## Fe-Pt-Pd-Ni compound Fe5Pt2PdNi2 (P4/mmm), (110) slab, film thickness 3.7 Å
PBEsol results
average nearest-neighbor distance: 2.433 Å
geometric slab thickness excluding atomic radii: 1.910 Å
shortest interatomic distance d_min: 2.326 Å

## La-Ni-In compound La2Ni2In (P4/mbm), (100) slab, film thickness 11.3 Å
r2SCAN results
average nearest-neighbor distance: 2.692 Å
geometric slab thickness excluding atomic radii: 10.31 Å
shortest interatomic distance d_min: 2.426 Å